Computed values

hydroxylated α-cristobalite SiO2(101) with 4.9 single silanols per nm², reaction O-Hf(NEtMe)3* + N2H4 → O-Hf(NEtMe)2(NHNH2)* + HNEtMe (co-reactant's ligand exchange; following O-H* + Hf(NEtMe)4 → O-Hf(NEtMe)3* + HNEtMe; the grafted Hf is bonded to one O and one OH of the surface), cell cross-section 1.63 nm² parallel to the surface / transition-state theory on r2SCAN+rVV10 (remark: this method missed its lab check on barriers; a barrierless path may exist; a higher saddle may lie on the way; a lower path may exist) / log rate (base 10, s⁻¹ per free site) with the gas at 1 Torr as the initial state, at 200 °C: -0.8 / log rate (base 10, s⁻¹ per free site) with the gas at 1 Torr as the initial state, at 300 °C: -0.6 / log rate (base 10, s⁻¹ per free site) with the gas at 1 Torr as the initial state, at 400 °C: -0.4 / common logarithm of the rate constant in s⁻¹ for the adsorbed reactant to cross the barrier at 100 °C: -2.7 / common logarithm of the rate constant in s⁻¹ for the adsorbed reactant to cross the barrier at 200 °C: 0.5 / common logarithm of the rate constant in s⁻¹ for the adsorbed reactant to cross the barrier at 300 °C: 2.6
H-covered Si(001)-2×1 with unrebonded SB steps, reaction Si2H6(g) + H* → Si2H5* + H2(g) (exchange with a surface group; the molecule's Si atom gives one of its own H atoms to the leaving group, and takes the surface's) at a surface Si atom at a step's edge, 4.73 nm² cell / transition-state theory on ωB97M-V//r2SCAN+rVV10 (remark: not checked against measurements) / log rate (base 10, s⁻¹ per free site) with the gas at 1 Torr as the initial state, at 400 °C: -9.8 / log rate (base 10, s⁻¹ per free site) with the gas at 1 Torr as the initial state, at 600 °C: -6.6 / log rate (base 10, s⁻¹ per free site) with the gas at 1 Torr as the initial state, at 800 °C: -4.5 / log rate (base 10, s⁻¹ per free site) with the gas at 1 Torr as the initial state, at 1000 °C: -3.1 / common logarithm of the rate constant in s⁻¹ for the adsorbed reactant to cross the barrier at 400 °C: -2.5 / common logarithm of the rate constant in s⁻¹ for the adsorbed reactant to cross the barrier at 600 °C: 1.2